DFT results

## unpassivated β-Si3N4 (0001) surface, etch step *Si + *NH2 + HCl(g) → *Si-Cl + NH3(g) (HCl turning NH2 into NH3; once the site has reacted with 2 HCl), 1.50 nm² cell
r²SCAN+rVV10 results
remark: the surface is metastable, as it has a lower form
Hirshfeld charge on the reacting Cl atom at the transition state: 0.18 e
Hirshfeld charge on the reacting H atom at the transition state: 0.12 e
E_HOMO of the reacted slab (E_vac = 0, any gas product removed): -6.42 eV
lowest unoccupied energy level of the slab relative to vacuum after the reaction step and removal of any gaseous product: -4.17 eV
dipole moment change Δμ_z per cell (z pointing out of the surface, after minus before the step, any volatile product removed): -0.28 e Å